| Formula | Space group | System | Functional | Remark | Result |
|---|---|---|---|---|---|
| tetragonal Cr$_2$CaSrO$_8$ | I$\bar{4}$m2 | - | CAM-B3LYP+SOC | - | stiffness matrix element C33 185.4 GPa; stiffness matrix element C44 30.66 GPa; Poisson's ratio from the Hill-averaged bulk and shear moduli 0.329; aggregate compressional wave velocity V$_P$ 5.561 km/s; polycrystalline shear wave velocity 2.805 km/s; θ$_D$^el 383.0 K |
| FeCo2Ga4 | I4/mmm | - | OFR2 | - | DOS within ~0.2 eV of E$_F$ 0.549 states/eV per atom; maximum atom-resolved spin moment 0.000 μ_B |
| cubic AgBC$_4$N$_4$ | P$\bar{4}$3m | uniaxial strain ∥ [001]: -1.6% | DFT-HSE06 | doubtful | hole effective mass (harmonic mean over directions) 4.979 mₑ |
| tetragonal SnZn$_3$Co$_4$ | I4/mmm | - | DFT (LDA) | - | formation energy from the elements -0.1 eV per atom |
| monoclinic Sc$_3$Te$_2$Se$_2$ | C2/m | - | PET-OMat-S (machine-learned potential) | - | isotropic shear modulus μ (Hill approximation) 32.64 GPa; Hill-averaged Young's modulus 80.24 GPa; Poisson's ratio from the Hill-averaged bulk and shear moduli 0.229; aggregate compressional wave velocity V$_P$ 4.271 km/s; polycrystalline shear wave velocity 2.532 km/s; θ$_D$^el 283.5 K |
| AgIn3As2Te2 | P-4m2 | - | DFT-PBEsol | - | lowest Γ-point phonon frequency excluding acoustic modes (imaginary reported as negative) 28.28 1/cm |
| tetragonal Ga$_3$Pd$_4$La$_2$Si | P$\bar{4}$m2 | - | DFT-r2SCAN | - | formation energy from the elements -0.9 eV per atom |
| rhombohedral CdCN$_2$ | R$\bar{3}$m | - | DFT-HSE06 | - | calculated bandgap energy 3.6 eV |
| NiGe2 | Cmce | -1% biaxial strain in the (010) plane | MACE-MPA-0 (machine-learned potential) | - | strain energy 1.849 meV per atom; ⟨σ$_∥$⟩ (tension positive) -1.958 GPa |
| trigonal Al$_6$NP$_4$As | P3m1 | under 6 GPa | rSCAN | - | cell volume per atom 18 A^3/atom |
| monoclinic Li$_2$C$_2$N$_2$SeS | Pm | - | PET-MAD-S 1.6 (machine-learned potential) | without LO-TO splitting | highest-frequency Γ mode without LO–TO splitting 2159 1/cm |
| tetragonal Pt$_3$Mn$_2$ | I4/mmm | - | MACE-MPA-0 (machine-learned potential) | not the ground state | cell volume per atom 15 A^3/atom |